{"compound": "CoNi2Pt3Al6", "space_group": "No. 6", "method": "PBEsol+DMFT", "highest long-lived on-site d-electron moment in the paramagnetic (PM) phase [μB]": 0.395, "largest equal-time local magnetic moment of any d shell [μB]": 1.367, "quasiparticle mass enhancement": 1.302}